r²SCAN on HSE06 geometries predicts that a P-on-Ga antisite in zinc blende GaP in #216 (charge +1, spin 1/2, about C3v symmetry, nucleus: P with 4 P at 2.25 to 2.57 Å, part of the defect, 2.57 Å from the atom with the most spin) (remark: the isotropic part lacks core polarization) has a ³¹P isotropic hyperfine interaction a_iso of 2302 MHz and a dipolar ³¹P hyperfine coupling T (A∥ = A_iso + 2T) of 25.6 MHz.